First-principles data

compound; system; method; remark; Gibbs energy of the fourth transition state relative to the separated reactants (Si-O forms and 2 H transfers, 25 °C) [kJ/mol]; Gibbs energy of the fourth intermediate relative to the separated reactants (with the bond broken and nothing in its place, 25 °C) [kJ/mol]; Gibbs energy of the fifth transition state relative to the separated reactants (Si-O breaks and H transfer, 25 °C) [kJ/mol]; Gibbs energy of the fifth intermediate relative to the separated reactants (with the bond broken and nothing in its place, 25 °C) [kJ/mol]; Gibbs energy of the sixth transition state relative to the separated reactants (Ge-O forms, O-O breaks and H transfer, 25 °C) [kJ/mol]; Gibbs energy of the product complex relative to the separated reactants (25 °C) [kJ/mol]
oxidative attack of aqueous HO2⁻ on the Ge–Si bond of the Ge(OH)2F–SiH3 cluster model of SiGe; extra explicit H2O: 3, etchant: 1 mol/L, reaction type: multistep oxidation; ωB97M-V/SMD//B3LYP-D4; this method missed its lab check; -23.4; -58.3; -53.8; -98.1; -13.6; -490.8